HSE06 gives rhombohedral ZrSnO3 [R-3] a theoretical least direct gap of 4.28 eV, a density of 4.36 g/cm³ and an energy above competing phases of 114 meV/atom.

r²SCAN+rVV10 predicts that rock-salt ZrN [Fm-3m] has a bulk modulus of 269 GPa. Experiment gives it a bulk modulus of 249 GPa (cubic rocksalt).

r²SCAN predicts that tetragonal PtGeO4 [I4_1md] has a formation energy of -1.22 eV/atom.

r²SCAN gives tetragonal CdSbP(112) surface [P4_12_12] a surface energy of 0.49 J/m2.